LAK on r²SCAN geometries run on amorphous In-Ga-Zn oxide (In:Ga:Zn = 4:2:3), O atom (bonded to 3 In and 1 Ga; 3.34 Å from the defect) at an O vacancy holding one H (charge +1; as H on metal; the missing O was bonded to 3 In and 1 Zn; nearest metals In at 2.1 Å, In at 2.3 Å, Zn at 2.4 Å, In at 2.7 Å and Zn at 3.1 Å) (remark: such values missed their lab check; a learned potential made the glass) finished: quadrupole coupling C_Q of ¹⁷O = 3.07 MHz
HSE06 ΔSCF on r²SCAN+rVV10 geometries run on unpassivated silicon (100) in the p(2×2) tilted-dimer structure, F atom (bonded to Ta; F-Ta 1.88 Å; one of 3 alike) of intact adsorbed TaF5, 0.85 nm⁻² coverage (remark: its lab check passed, but had no case like this; partly dissociated, with a bond stretched by over 18%; less sure, as electrons probably drifted into a level that the hole pulls down) finished: core-level F 1s binding energy (from the vacuum level of the adsorbate-free surface, calibrated to one measured line) = 690.52 eV
ωB97M-V/SMD//B3LYP-D4 with no outer waters run on aqueous complexation of the [Cu(C₂H₄NO₂)(H₂O)₄]⁺ cation by the C₂H₄NO₂⁻ anion to produce [Cu(C₂H₄NO₂)₂(H₂O)] + 3 H₂O, ligand, in any protonation state: glycinate (remark: this method missed its lab check; the method's mean absolute error on like measurements is 8.1 log units) finished: log10 of the binding constant at 25 °C = 16.0, standard Gibbs energy of reaction at 25 °C = -91.5 kJ/mol
HSE06 hybrid DFT run on monoclinic ZnGaInO₄ in P2/m, monoclinic, (V_In + V_O) complex, ordered-cation model, In site coordinated by 6 O at 2.19 Å on average and O site by 3 In and 1 Zn at 2.12 Å on average, total magnetization 1 μB (q = +2) and 2 μB (q = +1), q = +2 in a metastable geometry (remark: may be a broken-symmetry spin state; one charge is never the lowest (negative U); one charge would lose its carrier to a band; other motions may carry the capture; from an extrapolated curve; such barriers missed their lab check, and real ones can be far lower) finished: Marcus capture barrier (electron capture at charge +2) = 1.42 eV
r²SCAN+rVV10 run on anatase TiO₂:Zr (4 Zr_Ti per 8 f.u.), single SQS, zero stress, space group P21 (remark: not checked against measurements) finished: share of O in the valence band edge = 0.97, share of Ti in the conduction band edge = 0.92, share of O in the conduction band edge = 0.05
HSE06-D3(BJ)//r²SCAN+rVV10 with a CCSD(T) cluster correction run on Si0.5Ge0.5(100), with OH on each dimer's Si and H on its Ge, on alternate sides of the row, reaction O-H* + MoO2Cl2 → O-MoO2Cl* + HCl (first ligand exchange), A = 1.22 nm² per surface cell (remark: r2SCAN+rVV10 missed its lab check on barriers; one random arrangement of the alloy) finished: activation barrier (from the adsorbed state) = 0.74 eV, reverse barrier (from the adsorbed products) = 0.75 eV, overall barrier (largest rise from any state to a later one, desorption included) = 0.74 eV
harmonic transition-state theory on RPBE//rev-vdW-DF2 run on reaction Al(CH3CH(CH2)CH3)2(N(CH3)2)* → Al(CH3CH(CH2)CH3)2* + N(CH3)2* on Al-terminated Al3Ti(110) finished: log10 of the forward rate constant in s⁻¹ (200 °C) = 6.1, log10 of the forward rate constant in s⁻¹ (300 °C) = 7.4, log10 of the forward rate constant in s⁻¹ (400 °C) = 8.3, log10 of the backward rate constant in s⁻¹ (300 °C, per site at unit coverages) = 4.1, log10 of the reaction probability per collision from the gas (300 °C) = -10.6
harmonic transition-state theory on r²SCAN+rVV10//rev-vdW-DF2 run on dissociation of adsorbed HF into adsorbed F and H on Co/Si-terminated CoSi(100) (remark: the same calculation in rev-vdW-DF2 missed its lab check on barriers; the slab's lower magnetic state isn't used) finished: log10 of the forward rate constant in s⁻¹ (200 °C) = 7.3, log10 of the forward rate constant in s⁻¹ (300 °C) = 8.0, log10 of the forward rate constant in s⁻¹ (400 °C) = 8.6, log10 of the backward rate constant in s⁻¹ (300 °C, per site at unit coverages) = -1.4, log10 of the reaction probability per collision from the gas (300 °C) = -2.8
GGA-PBEsol run on cubic InAs in F4̄3m, cubic, tensile loading in the [110] direction, uniaxial stress state finished: true tensile stress (at 15% tensile strain) = 7.46 GPa, true tensile stress (at 17.5% tensile strain) = 8.02 GPa, true tensile stress (at 18.9% tensile strain) = 8.06 GPa, true tensile stress (at 20% tensile strain) = 8.05 GPa, true tensile stress (at 21.2% tensile strain) = 7.85 GPa, true tensile stress (at 22.5% tensile strain) = 7.20 GPa
HSE06 (partly with r²SCAN force constants) + T-matrix and Boltzmann transport run on beta-Si₃N₄, Er_Si defect, charge state -1, free-carrier scattering neglected, directionally averaged (remark: the same calculation in r2SCAN missed its lab check on dopants that give free carriers; the defect's scattering is probably a little low; this method makes the pure crystal's conductivity far too high; a defect's relative effect may be much too large) finished: threshold defect concentration (lowering the lattice thermal conductivity at 300 K by 10%) = 1.3e+18 cm⁻³, threshold defect concentration (lowering the lattice thermal conductivity at 300 K by 50%) = 2.1e+19 cm⁻³
r²SCAN+rVV10//rev-vdW-DF2 run on reaction RuOF4(g) + 2 CH3CH2OH(g) → Ru(s) + 2 CH3CHO(g) + 1/2 O2(g) + 4 HF(g) (remark: this method missed its lab check, putting depositions too far uphill) finished: electronic reaction energy = -0.33 eV, reaction free energy with each gas at 1 bar (200 °C) = -3.01 eV, reaction free energy with each gas at 1 bar (300 °C) = -3.50 eV, reaction free energy with each gas at 1 bar (400 °C) = -4.00 eV
LAK on r²SCAN geometries run on SiGe (space group F-43m) doped with 2.2×10²⁰ cm⁻³ Ga occupying 0.926% of the Si sublattice, ordered alloy supercell, periodic charge-neutral doping, pristine r2SCAN lattice constants, SOC not included (remark: not checked against measurements) finished: Fermi level below the valence band edge (undoped host with as many holes in rigid bands) = 0.134 eV, density of states at the Fermi level (undoped host with as many holes in rigid bands) = 2.5e+21 per eV per cm³
LAK on r²SCAN geometries run on non-crystalline In–Ga–Zn oxide with [In]:[Ga]:[Zn] = 1:1:2, In atom (bonded to 6 O; 2.89 Å from the defect) at an O vacancy holding two H (charge +2; as one H on metal and a hydroxyl; the missing O was bonded to 1 In, 1 Ga and 2 Zn; nearest metals In at 2.0 Å, Zn at 2.2 Å, Zn at 2.4 Å, Ga at 2.6 Å and Zn at 3.5 Å) (remark: such values missed their lab check, which had only other elements; a learned potential made the glass; includes a lasting rearrangement of the glass) finished: quadrupole coupling C_Q of ¹¹⁵In = 222 MHz
ωB97M-V//ωB97X-D3(BJ) run on gas-phase dissociative ionization e⁻ + RhCp(NH3) → RhCp⁺ + NH3 + 2 e⁻ (remark: not checked against measurements) finished: thermochemical threshold energy at 0 K = 7.55 eV
PBEsol (partly with r²SCAN force constants) + Boltzmann transport (3- and 4-phonon scattering) run on zinc-blende AlAs in F4̄3m, cubic (remark: only informally compared with measurements) finished: lattice thermal conductivity at 300 K (isotopically pure) = 70.5 W/(m K)
rev-vdW-DF2 run on Al(CH₃)₂* dissociation into Al(CH₃)* and CH₃* on Mo(111) (remark: this method puts whole depositions too far uphill) finished: reaction energy (each species adsorbed separately) = -0.05 eV
PBE0-D3(BJ)//ωB97X-D3(BJ) run on gas-phase dissociative ionization e⁻ + Sn(OH)(dmamp) → Sn(OH)⁺ + dmamp + 2 e⁻, dmamp: 1-dimethylamino-2-methyl-2-propoxo (remark: not checked against measurements) finished: thermochemical threshold energy at 0 K = 10.70 eV
r2SCAN meta-GGA run on Cu in Fm-3m, free-standing 0.76 nm thick (110) film, 6 atomic layers, with 5.5 N atoms/nm² adsorbed in an ordered layer on the top face, 300 K, current along [1-10] (remark: not checked against measurements; the adsorbed layer is unstable against desorbing as molecules) finished: ballistic conductance per width (Fermi level shifted by -0.2 eV) = 5.88 G₀/nm, ballistic conductance per width (Fermi level shifted by -0.1 eV) = 4.96 G₀/nm, ballistic conductance per width (Fermi level shifted by +0.1 eV) = 4.29 G₀/nm, ballistic conductance per width (Fermi level shifted by +0.2 eV) = 5.62 G₀/nm
transition-state theory on RPBE//r²SCAN+rVV10 run on stepped (0001̄) surface of 4H-SiC (bilayer step height), all other surface sites capped by H, reaction Br* + H* → HBr(g) (recombinative desorption) at two neighbouring atoms of a step's edge (Si-Br and Si-H), A = 2.62 nm² per surface cell (remark: r2SCAN+rVV10 missed its lab check on barriers; a spin crossing wasn't calculated; the products lie above the transition state; the saddle may be that of another motion) finished: log10 of the rate constant of crossing the barrier in s⁻¹ (1100 °C) = 2.8, log10 of the rate constant of crossing the barrier in s⁻¹ (1350 °C) = 4.7, log10 of the rate constant of crossing the barrier in s⁻¹ (1600 °C) = 6.2
ωB97X-D3(BJ) run on intermediate in the gas-phase ligand metathesis MoF₆ + AlH₃ → MoHF₅ + AlH₂F, S = 0, new bonds formed and old bonds not yet broken finished: entropy at 298 K and 1 bar relative to the separated reactants = -131.8 J/(mol K), Mo-Al distance (additional bond between the two reactants) = 3.03 Å, Mo-Al Mayer bond order (additional bond between the two reactants) = 0.20, total Hirshfeld charge on the first reactant's atoms = -0.11 e
r²SCAN-D4//ωB97X-D3(BJ) run on gas-phase ion-pair formation e⁻ + Ga(OiPr) → Ga⁺ + OiPr⁻ + e⁻ (remark: not checked against measurements) finished: thermochemical threshold energy at 0 K = 8.52 eV
r2SCAN meta-GGA run on m-HfO₂, P_O defect, 4-fold Hf-coordinated O site, mean distance 2.20 Å, total magnetic moment 0 μB for q = +3 and 1 μB for q = +2, metastable configuration for q = +2 (remark: it has rearranged away from the named sites; one charge is never the lowest (negative U); from an extrapolated curve; such values missed their lab check) finished: relaxation energy (charge +2, from the geometry of charge +3) = 0.94 eV, Huang Rhys factor (charge +2, from the geometry of charge +3) = 30
optB88-vdW//rev-vdW-DF2 run on SiHBr₃* → SiBr₃* + H* on the Si-terminated C54-TiSi₂(111) surface (remark: not checked against measurements) finished: reaction energy (each species adsorbed separately) = -0.76 eV
r²SCAN+rVV10 run on Zr(NMe2)4 adsorbed on bare Ge(100), with buckled dimers (p(2×2)), associative (non-dissociative) adsorption at 0.78 nm⁻² (remark: this method missed its lab check) finished: adsorption energy (negative if bound) = -3.09 eV
r2SCAN meta-GGA run on zinc-blende CdS in F-43m, Li on Cd's site finished: distance from the Li atom to its nearest neighbour, S (charge +1) = 2.35 Å, displacement of the Li atom from the lattice site (charge +1) = 0.54 Å
HSE06 hybrid DFT run on tetragonal Cd₅Au₃ in I4/mcm, tetragonal, structure optimized with r2SCAN finished: ballistic conductance per area (across the (001) plane) = 0.339 ×10¹⁵ S/m², ballistic conductance per area (across the (100) plane) = 0.319 ×10¹⁵ S/m², ballistic conductance per area (across the (110) plane) = 0.292 ×10¹⁵ S/m², ballistic conductance per area (across the (101) plane) = 0.325 ×10¹⁵ S/m², ballistic conductance per area (across the (111) plane) = 0.323 ×10¹⁵ S/m²
CCSD(T)//PBE0-D3(BJ) run on the gas-phase reaction CH2CCHC(CH2)OH → CH2CCHC(CH2)O + H (remark: not checked against measurements) finished: reaction enthalpy at 298 K = 355.1 kJ/mol
r²SCAN+rVV10 with PBEsol's Born charges and ε∞ run on Zr-substituted perovskite SrTiO₃ (1 Zr on Ti sites per 4 formula units), (001) film coherently strained to SrRuO₃, space group P4, pseudocubic axes a ≤ b, single domain, 0 K, constant strain (remark: this method missed its lab check; functionals give different space groups; for one orientation of the dopants; the cell is polar, so this may be a frozen ferroelectric's response; omits the quantum motion that keeps real SrTiO3 non-polar) finished: lowest principal static permittivity = 42.1, middle principal static permittivity = 414, highest principal static permittivity = 414
optB88-vdW//r²SCAN+rVV10 run on clean tungsten (110) surface, reaction Mo(NMe2)4 → C8H23MoN4* + H* (by C-H scission; Mo(NMe2)4 = tetrakis(dimethylamido)molybdenum) at a full inhibitor layer of acetic acid (bound by AcOH → C2H3O2* + ½ H2; 7.4 per nm²), A = 1.48 nm² per cell (remark: not checked against measurements; from a constrained structure, not a true saddle; the inhibitors move aside, over an unknown barrier) finished: transition-state energy (relative to the separated reactants) = 4.27 eV, activation barrier (from the adsorbed state) = 4.98 eV, shift of the transition-state energy by the inhibitor (inhibited less uninhibited surface, each at its best site) = 7.91 eV
ωB97M-V/SMD//B3LYP-D4 run on third transition state in the aqueous cleavage of the Ga-O bond of [Ga(OH)3-OSi(OH)3]⁻ (a cluster model of a silicate of Ga) by HF, 3 further explicit waters, etchant at 1 mol/L, a path on which the metal first binds the new group; at this point: Ga-O breaks finished: Ga-O Wiberg bond order (bond to the leaving group) = 0.12, intrinsic atomic orbital charge on the central Ga = 1.37 e, intrinsic atomic orbital charge on the leaving O = -0.89 e
r²SCAN+rVV10 run on NaCl-type GaN with Lu substituting 50% of the cations, cell and ions relaxed to zero stress, single Ga₂₄Lu₂₄N₄₈ SQS cell (remark: not checked against measurements) finished: lattice constant a = 4.531 Å
RPBE ΔSCF on r²SCAN+rVV10 geometries run on Ir(111) surface with a 1/4 ML (2×2) oxygen overlayer in fcc hollow sites, C atom (bonded to H and 2 C, and to Ir of the surface; C-C 1.49 to 1.54 Å, C-surface Ir 2.10 Å) of intact adsorbed pyrrole, 0.98 nm⁻² coverage (remark: not checked against measurements; a bond of the surface opens) finished: core-level C 1s binding-energy shift (relative to C bonded to H and 2 C in gaseous pyrrole, after adding the adsorbate-free surface's work function) = -0.63 eV